[DFT-r2SCAN] LiO2 (Immm): absolute value of the nuclear quadrupole coupling constant of oxygen = 13.8 MHz, frequency of the uppermost O NQR line = 3.73 MHz
[DFT-r2SCAN] zirconium rhodium sulfide Zr3RhS (No. 63): wavelength of the reflectance dip = 430 nm, reflectance at the dip = 40 %